First-principles data

| crystal | space group | case | method | remark | magnetic moment [μB per atom] |
|---|---|---|---|---|---|
| orthorhombic YCrFeCoC | Pmmm | (001)-plane biaxial strain: -3% | HISS | - | 1.04 |
| CoAl2SO8 | Cmmm | -1.6% biaxial strain in the (001) plane | r²SCAN-L | - | 0.08 |
| tetragonal Hf2CoN2 | I4/mmm | - | PBEsol+SOC | doubtful | 0.04 |
| UPt2In | I4/mmm | +2% biaxial strain in the (001) plane | HISS | - | 0.00 |